With CCSD(T)//ωB97X-D3(BJ), we obtain for the gas-phase dissociative electron attachment e⁻ + SnMe2(iPr) → SnMe(iPr)⁻ + CH3 (remark: not checked against measurements) a thermochemical threshold energy at 0 K of 0.81 eV.
Calculations on an O atom (in OH; bonded to H, and to Si of the surface; donating an H bond to N) of reacted HCOOH (split into OH (on Si) and CHO (on N and Si)) on bare (0001)-oriented β-Si₃N₄ surface (θ = 0.67 nm⁻²) with r2SCAN ΔSCF on r2SCAN+rVV10 geometries (remark: its lab check passed, but had no case like this; the surface is metastable, as it has a lower form; other products may be lower) yield a core-level O 1s binding energy (from the vacuum level of the adsorbate-free surface, calibrated to one measured line) of 537.48 eV.
With PBEsol, we obtain for polar Pca2₁ ZrO₂ with cation-site fractions of 6.25% La and 3.12% W (stress-free boundary conditions, one quasirandom Zr₂₉La₂WO₆₄ simulation cell, whole-cell polarization switching that swaps polar and spacer layers) (remark: not checked against measurements) a switching barrier of 27.0 meV per formula unit, an energy of the reversed state relative to the start, with the dopants left in place of 2.1 meV per formula unit and a spontaneous polarization (half the charge switched along c) of 51.9 μC/cm².
Calculations on an O atom (bonded to 1 In, 1 Ga and 1 Zn; to 1 In, 1 Ga and 2 Zn without the defect; 1.85 Å from the defect) at interstitial H (charge +1; as a hydroxyl; nearest metals Zn at 2.4 Å, In at 2.6 Å, Zn at 2.8 Å, Ga at 3.2 Å and Ga at 3.4 Å) in amorphous In-Ga-Zn oxide (In:Ga:Zn = 3:2:1) with HSE06 on r2SCAN geometries (remark: such values missed their lab check; a learned potential made the glass) yield a quadrupole coupling C_Q of ¹⁷O of 4.12 MHz.
With RPBE//rev-vdW-DF2, we obtain for the reaction Ni(CH2CHCH2)(Cp)* → Ni(CH2CHCH)(Cp)* + H* on Ni/Si-terminated NiSi(111) precovered with 1.7 CH2CHCH2 per nm² (supercell area of 1.16 nm²) an activation barrier from the adsorbed reactant of 1.20 eV and an energy of the transition state relative to the gas-phase reactant of 0.93 eV.
With PBEsol on r2SCAN geometries, we obtain for one impact of a neutral 50 eV Ar atom on F-modified Si(100) (13.5 F nm⁻² added to the bare p(2×2) buckled-dimer reconstruction) (θ_i = 0°, aimed at a spot 0.1 Å from the highest-lying Si atom, trajectory line 1.30 Å from F lying 0.8 Å above the top and 1.50 Å from F lying 0.6 Å above the top, T = 0 K, evaluated at the force maximum on the projectile) (remark: not checked against measurements; one trajectory, not a mean) a potential energy (relative to the slab at rest and the projectile far away) of 24.59 eV.
With r2SCAN+rVV10//rev-vdW-DF2, we obtain for the reaction SiH2I2* → SiH2I* + I* on Si-terminated C54-TiSi2(111) precovered with 10.3 CH3 per nm² (1.36 nm² cell) (remark: the same calculation in rev-vdW-DF2 missed its lab check on clean surfaces' barriers; the surface itself rearranges; the layer rearranges into a lower form than its reference; the layer has a lower arrangement that the search missed; counts from the reactant's rearranged layer; may include a further rebuilding of the surface; the barrier may be too low, as DFT didn't follow the whole path) an activation barrier from the adsorbed reactant of 1.76 eV.
Calculations on Re migration by the vacancy mechanism in Ru2Al3 (I4/mmm) (on Ru's site, paired with a vacancy of Ru) with r2SCAN (remark: not checked against measurements) yield a solute-vacancy binding energy (positive if they attract) of 0.28 eV.
Calculations on RuSi (Pm-3m, #221) (stretched along [221], otherwise unconstrained) with RPBE (remark: past the first instability in r2SCAN) yield a true tensile stress (at 37.5% tensile strain) of 19.0 GPa.
With r2SCAN, we obtain for the Mn_Ir-C_i pair in Ir (Fm-3m, #225) (3.37 Å pair in a 108-site cell, 3 host atoms common to both first shells, C–Ir coordination number 6) a magnetic moment of Mn of 3.63 μB and a magnetic moment of C of 0.00 μB.
With transition-state theory on r2SCAN+rVV10, we obtain for the reaction PH2C(CH3)3(g) → PHC(CH3)3* + H* (dissociative adsorption) at two atoms of one trimer (bare As and bare As) on clean InAs(111)B-2×2 (1.92 nm² cell) (remark: this method missed its lab check on barriers; a lower path may exist) a log10 of the rate constant of crossing the barrier in s⁻¹ (from the adsorbed state, 400 °C) of 2.9, a log10 of the rate constant of crossing the barrier in s⁻¹ (from the adsorbed state, 550 °C) of 4.8 and a log10 of the rate constant of crossing the barrier in s⁻¹ (from the adsorbed state, 700 °C) of 6.1.
Calculations on the reaction N(surface) + 3/2 F2(g) → 3 F(surface) + 1/2 N2(g) on initially clean (100) surface of ZrN after 9.5 N per nm² have each been replaced by 3 F (0.84 nm² supercell) with rev-vdW-DF2//r2SCAN+rVV10 (remark: not checked against measurements; a rebuilt layer, which a real surface needn't reach; its electronic state is in doubt) yield a mean reaction energy (from zero up to this coverage) of -10.77 eV.